Crystal; Symmetry; Method; Result
Cs2Te2; Pbam; r²SCAN+rVV10; "density 4.94 g/cc; energy of cohesion 2.74 eV per atom"
Zr8O2N; P-3m1; r2SCAN; "density 6.31 g/cc; formation energy with respect to competing phases 94 meV atom⁻¹; energy of cohesion 6.48 eV per atom; Fermi-level density of states 0.80 per eV per atom"
MgIr; Pm-3m; r²SCAN+rVV10; "density 12.31 g/cc; formation energy with respect to competing phases 98 meV atom⁻¹; energy of cohesion 4.96 eV per atom; Fermi-level density of states 0.75 per eV per atom"
AsF5; P63/mmc; rev-vdW-DF2; "density 3.11 g/cc; formation energy with respect to competing phases -291 meV atom⁻¹"